First-principles data

| formula | system | theory | remark | number of contacts from film Ba to electrode Rh, normalized by interface area [per nm²] | shortest contact distance between film Ba and electrode Rh atoms [Å] | mean interfacial bond length between film Ba and electrode Rh [Å] |
|---|---|---|---|---|---|---|
| short-circuited RhAl/BaTiO3/RhAl (001) heterostructure with Rh-terminated RhAl and with BaTiO3 in the tetragonal P4mm phase | 16 cation planes thick, ending in TiO2 below and BaO above, CsCl-type RhAl strained to fit the film, abrupt single-domain model, polarized toward the top interface, reached by spontaneous reversal from the opposite polarity, at the interface that the polarization points toward | r2SCAN+rVV10 | not checked against measurements; the electrode is strained by up to 5.7% | 31.8 | 3.05 | 3.89 |